Simulation summary

We ran r²SCAN+rVV10 on BaS3 (P-421m) and found that its bulk modulus is 42 GPa.
When tetragonal Y4Ni3Al16 (P4/mmm) is calculated with DFT (r2SCAN), the bulk modulus is 97 GPa.
When orthorhombic In3PTe3 (Pmn2_1) is calculated with r²SCAN+rVV10, the bulk modulus is 35 GPa.
When tetragonal Sc2ZnGa (P4/mmm) is calculated with DFT (r2SCAN), the bulk modulus is 84 GPa.
We ran DFT (r2SCAN) on monoclinic Zr3Zn4In2 (C2/m) and found that its bulk modulus is 108 GPa.
When orthorhombic Ba2AuZn3 (Fmmm) is calculated with DFT (r2SCAN), the bulk modulus is 37 GPa.
When n = 3 Ruddlesden–Popper Sr4Ti3O10 is calculated with DFT (r2SCAN), the bulk modulus is 162 GPa.
We ran r²SCAN+rVV10 on tetragonal V3S2 (I4/mmm) and found that its bulk modulus is 63 GPa.
When cubic BaSiF6 (barium fluosilicate) (Fm-3m) is calculated with DFT (r2SCAN), the bulk modulus is 48 GPa.
When orthorhombic ErMn2O5 (Pbam) is calculated with r²SCAN+U, the bulk modulus is 181 GPa.
When SrCaPd2As2 (P-3m1) is calculated with DFT (r2SCAN), the bulk modulus is 74 GPa.
When orthorhombic Mg2Co5B4 (Fmmm) is calculated with DFT (r2SCAN), the bulk modulus is 182 GPa.
When monoclinic Ba4LaIr3O12 (C2/m) is calculated with DFT (r2SCAN), the bulk modulus is 112 GPa.
We ran r²SCAN+U on monoclinic CsU(PO4)2 (C2/m) and found that its bulk modulus is 23 GPa.
We ran DFT (r2SCAN) on tetragonal TaRh2Pt (P4/mmm) and found that its bulk modulus is 289 GPa.
We ran DFT (r2SCAN) on trigonal Zr4Al2CN (P-3m1) and found that its bulk modulus is 139 GPa.
When tetragonal NbWPd (P4/nmm) is calculated with DFT (r2SCAN), the bulk modulus is 234 GPa.
We ran DFT (r2SCAN) on SrCa2Ir (Cmcm) and found that its bulk modulus is 28 GPa.
When SrSi7P10 (P1) is calculated with DFT (r2SCAN), the bulk modulus is 58 GPa.
We ran DFT (r2SCAN) on tetragonal W2Mo3 (I4/mmm) and found that its bulk modulus is 292 GPa.
When tetragonal Pt6InAl (P4/mmm) is calculated with DFT (r2SCAN), the bulk modulus is 231 GPa.
We ran r²SCAN+rVV10 on monoclinic RbHgSbSe3 (P2_1/c) and found that its bulk modulus is 19 GPa.
When hexagonal HfRhGe (P-62m) is calculated with DFT (r2SCAN), the bulk modulus is 192 GPa.
When orthorhombic SrLa4Sb5 (Immm) is calculated with r²SCAN+rVV10, the bulk modulus is 52 GPa.
We ran r²SCAN+rVV10 on monoclinic AgOF2 (C2) and found that its bulk modulus is 17 GPa.
We ran r²SCAN+U on triclinic Cs2RbV3F12 (P-1) and found that its bulk modulus is 33 GPa.
We ran r²SCAN+rVV10 on cubic Ca3LaBi3 (P2_13) and found that its bulk modulus is 42 GPa.
When monoclinic Ti2Te3 (C2/m) is calculated with DFT (r2SCAN), the bulk modulus is 47 GPa.
We ran r²SCAN+rVV10 on tetragonal CaMnC (P4/nmm) and found that its bulk modulus is 72 GPa.
We ran r²SCAN+rVV10 on triclinic C13H18N4S (P-1) and found that its bulk modulus is 11 GPa.
When orthorhombic ZrNb3B4 (Pmm2) is calculated with DFT (r2SCAN), the bulk modulus is 244 GPa.
We ran r²SCAN+rVV10 on GaHf2Te4 (C2/m) and found that its bulk modulus is 31 GPa.